* Hf2ZrGeSi2N8 (space group C2), -1% uniaxial strain along [010]: PBEsol unit-cell edge length a 9.399 Å, b lattice parameter 7.334 Å, c-axis length 6.606 Å, theoretical density 6.889 g cm⁻³, mean nearest-neighbour (NN) spacing 1.807 Å, shortest center-to-vertex distance in the Si coordination polyhedron 1.707 Å
* TaNb3As2P2 (space group Cm), ε_biax = +2% in the (001) plane: r2SCAN unit-cell edge length a 12.34 Å, b lattice parameter 3.444 Å, c-axis length 6.714 Å, theoretical density 8.155 g cm⁻³, mean nearest-neighbour (NN) spacing 2.579 Å, shortest center-to-vertex distance in the Ta coordination polyhedron 2.557 Å
* TiMoTe4 (space group C2/m): rev-vdW-DF2 unit-cell edge length a 28.07 Å, b lattice parameter 3.593 Å, c-axis length 6.332 Å, theoretical density 6.979 g cm⁻³, mean nearest-neighbour (NN) spacing 2.744 Å, lattice angle β of the conventional cell 102.8 °
* 24R-SiC, ε_biax = +1% in the (0001) plane: PBEsol unit-cell edge length a 3.112 Å, c-axis length 60.32 Å, theoretical density 3.159 g cm⁻³, mean nearest-neighbour (NN) spacing 1.892 Å, shortest center-to-vertex distance in the Si coordination polyhedron 1.891 Å, maximum distance from Si to its first-shell neighbors 1.902 Å [observed: unstrained SiC (27R, R3m): a = 3.08, c = 68 Å; unstrained SiC (6H, P63mc): density 3210 kg/m³ (300 K)]
* Al2SeS (space group Pmn21), under uniaxial strain of +0.5% in the [001] direction: PBE unit-cell edge length a 3.748 Å, b lattice parameter 5.785 Å, c-axis length 9.412 Å, theoretical density 2.686 g cm⁻³, mean nearest-neighbour (NN) spacing 2.355 Å, shortest center-to-vertex distance in the Se coordination polyhedron 2.436 Å
* Nb2Ni3Ga (space group P63/mmc): PBE unit-cell edge length a 4.917 Å, c-axis length 7.786 Å
* GeSi2N4 (space group Pm), under uniaxial strain of +1.6% in the [100] direction: PBEsol unit-cell edge length a 7.887 Å, b lattice parameter 2.962 Å, c-axis length 7.752 Å, theoretical density 3.929 g cm⁻³, mean nearest-neighbour (NN) spacing 1.758 Å, shortest center-to-vertex distance in the N coordination polyhedron 1.722 Å
* Cu5NiSn2 (space group Pm): PBEsol unit-cell edge length a 4.678 Å, b lattice parameter 4.285 Å, c-axis length 5.403 Å, theoretical density 9.410 g cm⁻³, mean nearest-neighbour (NN) spacing 2.578 Å, lattice angle β of the conventional cell 90.03 °
* CoPd2Ni (space group P4/mmm): PBE unit-cell edge length a 3.822 Å, c-axis length 3.635 Å, theoretical density 10.33 g cm⁻³, mean nearest-neighbour (NN) spacing 2.637 Å
* Ru (space group Fm-3m): LDA unit-cell edge length a 3.748 Å, theoretical density 12.75 g cm⁻³, mean nearest-neighbour (NN) spacing 2.651 Å, closest interatomic contact involving ruthenium 2.651 Å [observed: Ru (P63/mmc): density 12.36 g/cm³ (298 K, X-ray)]
* CuGaO2 (space group P3m1): PBE unit-cell edge length a 3.241 Å, c-axis length 5.508 Å, theoretical density 5.477 g cm⁻³, mean nearest-neighbour (NN) spacing 1.923 Å [observed: CuGaO2 (R-3m): density 6.034 g/cm³ (X-ray)]
* KEuFe4As4 (space group P4/mmm): PBE+U unit-cell edge length a 3.935 Å, c-axis length 12.64 Å
* delta-TiH2 (space group Fm-3m), pressure: 9 GPa: PBE unit-cell edge length a 4.339 Å, theoretical density 4.056 g cm⁻³, mean nearest-neighbour (NN) spacing 1.879 Å, shortest center-to-vertex distance in the Ti coordination polyhedron 1.879 Å, maximum distance from Ti to its first-shell neighbors 1.879 Å, volumetric strain -5.555 % [observed: TiH2 (fcc, Fm-3m) at ambient pressure: a = 4.447 Å (made under electron beam, 0.4 Mrad/s, X-ray diffraction), density 3.752 g/cm³]
* hcp Ti, ε_biax = +1% in the (0001) plane: PBE unit-cell edge length a 2.963 Å, c-axis length 4.601 Å, theoretical density 4.543 g cm⁻³, mean nearest-neighbour (NN) spacing 2.867 Å, shortest center-to-vertex distance in the Ti coordination polyhedron 2.867 Å, maximum distance from Ti to its first-shell neighbors 2.963 Å [observed: unstrained Ti (P63/mmc): density 4.5 g/cm³ (wire); unstrained Ti (hcp, P63/mmc): a = 2.95, c = 4.67 Å]
* Pt4Si3Ge (space group Pm), ε_biax = +3% in the (001) plane: r2SCAN unit-cell edge length a 5.839 Å, b lattice parameter 3.732 Å, c-axis length 5.850 Å, theoretical density 12.21 g cm⁻³, mean nearest-neighbour (NN) spacing 2.428 Å, shortest center-to-vertex distance in the Pt coordination polyhedron 2.404 Å
* CuO (space group P42/mmc): PBE unit-cell edge length a 2.958 Å, c-axis length 5.178 Å, theoretical density 5.829 g cm⁻³, mean nearest-neighbour (NN) spacing 1.966 Å, shortest center-to-vertex distance in the Cu coordination polyhedron 1.966 Å, maximum distance from Cu to its first-shell neighbors 1.966 Å [observed: CuO (C2/c): density 6.4 g/cm³ (293 to 298 K)]